Formula	System	Functional	Remark	new P-Si bond length in the product [angstrom]	new H-Si bond length in the product [angstrom]
clean Si(001) 2×1	reaction PH3(g) → PH2* + H* (dissociative adsorption) at facing atoms of two dimer rows (bare Si and bare Si), 2.36 nm² cell	r²SCAN+rVV10	a state with two lone dangling bonds may have a lower, spin-polarized form	2.27	1.49